Calculated properties

HSE06 run on orthorhombic Ra₃Ti₂O₇ in Fmm2 finished: magnetization M = 0.00 μB per atom